Calculated properties

WC-type ZrS [No. 187], +2% biaxial (10-10) strain at constant perpendicular cell length
functional: GGA-PBEsol
lowest zone-centre optic mode frequency (negative when imaginary): 285.5 cm⁻¹

cubic intermetallic Ag6InSn [No. 225]
functional: PET-OMat-S (machine-learned potential)
lowest zone-centre optic mode frequency (negative when imaginary): 52.90 cm⁻¹